Calculated properties

Meep, on r²SCAN gives monoclinic NaCa2OsO6 (P21) (gap: HSE06, wavelength: 365, period: 100, width: 30, height: 150) an extinction ratio of the wire-grid polariser at a wavelength of 365 nm of 16.3 dB and an optical transmission through the wire-grid polarizer (WGP) at 365 nm of 62 %. Meep, on r²SCAN+rVV10 predicts that zincblende mercury(II) selenide (F-43m) has an extinction ratio of the wire-grid polariser at a wavelength of 365 nm of 14.2 dB and an optical transmission through the wire-grid polarizer (WGP) at 365 nm of 69 %. Meep, on r²SCAN predicts that orthorhombic NdMg4Ga2 (Cmmm) has an extinction ratio of the wire-grid polariser at a wavelength of 365 nm of 25.7 dB and an optical transmission through the wire-grid polarizer (WGP) at 365 nm of 73 %. Meep, on r²SCAN predicts that cubic Pr4Re6O19 (I23) has an extinction ratio of the wire-grid polariser at a wavelength of 365 nm of 3.8 dB and an optical transmission through the wire-grid polarizer (WGP) at 365 nm of 90 %. Meep, on r²SCAN predicts that monoclinic manganese tetraboride (P21/c) (gap: HSE06, wavelength: 365, period: 100, width: 30, height: 150) has an extinction ratio of the wire-grid polariser at a wavelength of 365 nm of 38.1 dB and an optical transmission through the wire-grid polarizer (WGP) at 365 nm of 63 %. Meep, on r²SCAN predicts that monoclinic SrLaIr (P21/m) has an extinction ratio of the wire-grid polariser at a wavelength of 365 nm of 21.8 dB and an optical transmission through the wire-grid polarizer (WGP) at 365 nm of 65 %. Meep, on r²SCAN gives tetragonal ScMn2Pd9 (P4/mmm) an extinction ratio of the wire-grid polariser at a wavelength of 365 nm of 28.0 dB and an optical transmission through the wire-grid polarizer (WGP) at 365 nm of 66 %. Meep, on r²SCAN gives rhombohedral GdThAs2 (R-3m) an extinction ratio of the wire-grid polariser at a wavelength of 365 nm of 27.2 dB and an optical transmission through the wire-grid polarizer (WGP) at 365 nm of 66 %. Meep, on r²SCAN predicts that orthorhombic GdPd2Si (Pnma) has an extinction ratio of the wire-grid polariser at a wavelength of 365 nm of 25.1 dB and an optical transmission through the wire-grid polarizer (WGP) at 365 nm of 65 %. Meep, on r²SCAN+U with the gap of HSE06 gives monoclinic Cu6Mn9O20 (Cm) an extinction ratio of the wire-grid polariser at a wavelength of 365 nm of 12.0 dB and an optical transmission through the wire-grid polarizer (WGP) at 365 nm of 70 %. Meep, on r²SCAN with the gap of HSE06 gives Cu2HgO4 (C2/m) an extinction ratio of the wire-grid polariser at a wavelength of 365 nm of 13.6 dB and an optical transmission through the wire-grid polarizer (WGP) at 365 nm of 76 %. Meep, on r²SCAN predicts that tetragonal Sm2CdSb4 (P-4m2) has an extinction ratio of the wire-grid polariser at a wavelength of 365 nm of 32.7 dB and an optical transmission through the wire-grid polarizer (WGP) at 365 nm of 65 %.